Simulation summary

With r²SCAN, we obtain for WTc3N4Cl8 (space group C2, #5) a crystallographic density Dx of 4.03 g/cm³, an energy relative to competing phases of 137 meV per atom and a cohesive energy of the solid of 4.11 eV/atom. With r²SCAN, we obtain for EuPtSb (space group F-43m, #216) a crystallographic density Dx of 10.17 g/cm³, an energy relative to competing phases of 145 meV per atom, a cohesive energy of the solid of 4.46 eV/atom and a DOS at EF of 1.65 per eV per atom.